First-principles data

| Crystal | Symmetry | Case | Functional | Remark | Result |
|---|---|---|---|---|---|
| In2S2Se | - | neutral S vacancy in a sheet, 35-atom cell | r2SCAN | - | thickness excluding van der Waals radii 6.430 angstrom; mean outward displacement of first-shell atoms from the defect site 0.370 angstrom; max. displacement of host atoms 0.379 angstrom |
| TiMo3Ge7Si | Pm | neutral Ge vacancy (next to 2 Ge, 2 Mo and 2 Ti), 24-atom cell, from the pure elements | r2SCAN | - | defect formation enthalpy ΔH_f 2.45 eV |
| AgCuCdSiTe4 | I-4 | V substituting for Si, 1 in 5 | r2SCAN | - | lattice parameter along the a axis 6.259 angstrom; c lattice constant 12.16 angstrom; average of the 4 shortest interatomic distances from the doping site 2.593 angstrom; atomic volume change ΔΩ/Ω_0 0.282 % |
| IrNiGe2Si2 | R-3m | neutral Si-on-Ir antisite, 24-atom cell, from the pure elements | PET-OMat-S (machine-learned potential) | - | defect formation enthalpy ΔH_f 1.83 eV |
| BaSrGeSe4 | P2_1/m | - | r2SCAN | - | lattice parameter along the a axis 7.099 angstrom; b-axis lattice constant 7.094 angstrom; c lattice constant 8.853 angstrom |
| HfZrBi | Pnma | - | HSE06 | - | near-Fermi-level density of states (DOS, window half-width ≈ 0.4 eV) 0.559 states/eV per atom |
| chalcopyrite ZnGeP2 | I-42d | Cu substituting for Ge, 1 in 8 | r2SCAN | doubtful | substitutional energy 1.89 eV |
| LaPdAs | Cmcm | - | vdW-DF | doubtful: the average over energy may be far from the value at the Fermi level itself, and can even change the other way | near-Fermi-level density of states (DOS, window half-width ≈ 0.4 eV) 0.481 states/eV per atom |